Calculated properties

r2SCAN+rVV10 predicts that monoclinic Ba₃H₂I₄ (space group P2₁/m, monoclinic) has an average volume per atom of 35.5 A^3/atom.

DFT-r2SCAN gives tetragonal SrAlSi₃ (space group I4mm, tetragonal) a crystallographic density D_x of 3.25 g/cc, an E_hull (compound itself excluded from the hull) of 154 meV/atom, a cohesive energy of the solid of 4.03 eV per atom and a DOS(E_F) of 0.26 per eV per atom.

r2SCAN+rVV10 predicts that orthorhombic CaMgGe (space group Pnma, orthorhombic) has a formation enthalpy of -0.67 eV per atom.

r2SCAN+rVV10 predicts that hexagonal AlNbN₂ (space group P6₃/mmc, hexagonal) has a formation enthalpy of -1.47 eV per atom.